First-principles data

Formula & Symmetry & Case & Method & Remark & Ionization potential [eV] \\
\hline
InAlPAs(100) surface & Pmn2$_{1}$ & film thickness 8.2 Å & r2SCAN meta-GGA & - & 5.65 \\
PbAl2ZrO6 & P-3m1 & (11-20) surface, 6.9 Å film & WC & - & 4.60 \\
AgCuIn$_{2}$S$_{4}$(100) surface & I$\bar{4}$2m & film thickness 11.3 Å & DFT (PBEsol) & - & 5.87 \\
TlHfS$_{2}$F(010) surface & P2$_{1}$/m & film thickness 7.3 Å & DFT-LDA & - & 6.12 \\
Ge5Si & C2/m & (001) surface, 10.2 Å film, hydrogen-capped & r2SCAN meta-GGA & - & 4.81 \\
Sb$_{2}$STe$_{2}$ & P2/m & two-dimensional crystal, 2L & SG4 & - & 4.89 \\
YbBr$_{2}$(010) surface & Pnnm & film thickness 10.2 Å & DFT (PBEsol) & 4f levels left out & 7.36 \\
YHBrI & R3m & two-dimensional crystal, 2L & rev-vdW-DF2 & doubtful & 6.43 \\
Ba$_{2}$TiSe$_{4}$(100) surface & I4/mmm & film thickness 9.8 Å & optB88-vdW & - & 4.48 \\
BiSb$_{3}$Se$_{4}$Te$_{2}$ & Cm & two-dimensional crystal, 3L & r2SCAN+rVV10 & doubtful & 5.52 \\
Ga$_{2}$AlAs$_{3}$(10$\bar{1}$0) surface & P31m & film thickness 18.0 Å & GAM & - & 4.91 \\
InSbSe$_{3}$ & - & two-dimensional crystal & HSEsol & doubtful & 5.56 \\
TlNiO$_{3}$(001) surface & Pnma & film thickness 5.2 Å & r2SCAN meta-GGA & - & 6.20 \\
Ba$_{3}$SiI$_{2}$(010) surface & Fddd & film thickness 10.4 Å & HISS & - & 2.82 \\
BiSb$_{3}$Te$_{6}$(010) surface & P2$_{1}$/m & film thickness 6.4 Å & DFT (PBEsol) & - & 4.39 \\
CdI2-type CaI$_{2}$ & - & two-dimensional crystal, 2L & MGGAC & - & 7.47 \\
ZrP$_{2}$O$_{6}$F$_{2}$ & - & neutral P vacancy defect (VP) in a sheet, 33-atom supercell & r2SCAN meta-GGA & - & 6.75 \\
KLaSSe & R3m & (11-20) surface, 4.3 Å film & r2SCAN+SOC & - & 5.04 \\
BaMo$_{2}$F$_{8}$(010) surface & Immm & film thickness 8.3 Å & DFT (PBEsol) & not the ground state & 4.81 \\
YbCeSe3 & Cmcm & (100) surface, 8.0 Å film & DFT (PBEsol) & - & 4.75 \\
Lu$_{2}$O$_{2}$Se(11$\bar{2}$0) surface & P$\bar{3}$m1 & film thickness 7.4 Å & DFT (PBEsol) & - & 4.48 \\
LiLuS2 & I41/amd & (001) surface, 8.1 Å film & DFT (PBEsol) & - & 5.05 \\
VSnS$_{4}$(001) surface & P2$_{1}$/c & film thickness 6.2 Å & vdW-DF-cx & - & 4.92 \\
CsRb$_{2}$LaF$_{6}$(010) surface & C2/m & film thickness 7.0 Å & HSE06 hybrid DFT & - & 7.85 \\